First-principles data

Within GGA-PBEsol, Ga$_4$IrPtSr$_2$ (Amm2) (under biaxial strain of +1.5% in the (001) plane, other dimensions fixed) is found to have a near-Fermi-level density of states (DOS, window half-width ≈ 0.2 eV) of 0.436 states/eV per atom, an elastic strain energy of 5.096 meV atom⁻¹ and an average of the two in-plane principal stresses (tension taken as positive) of 2.695 GPa.
Fe$_2$MnSi$_3$ (Cmmm) was studied in GGA-PBEsol, where its near-Fermi-level density of states (DOS, window half-width ≈ 0.2 eV) equals 0.589 states/eV per atom, its degree of spin polarisation around E$_F$ equals -50.43 %, its maximum atom-resolved spin moment equals 1.581 μ_B, its magnetocrystalline anisotropy energy (positive for an easy axis) equals -0.054 meV atom⁻¹, its magnetocrystalline anisotropy energy density (positive for an easy axis) equals -0.670 MJ/m³ and its M$_{orb}$ for the most magnetic atomic species equals 0.015 μ_B.